## Al₄GaInP₂As₄ (space group Cm), (100) biaxial strain, ε = +2%
HSE06 results
computed band gap: 2.04 eV

## SnTiHfO₆ (space group P312)
PET-OMAD-S+D3(BJ) (machine-learned potential) results
volume: 11.2 Å³/atom

## BeMg3S4 (space group I-42m)
AM05 results
computed smallest direct gap: 3.501 eV

## In5PAs4 (space group I-4m2)
SevenNet-l3i5+D3(BJ) (machine-learned potential) results
remark: without LO-TO splitting
highest zone-center phonon frequency: 319 cm-1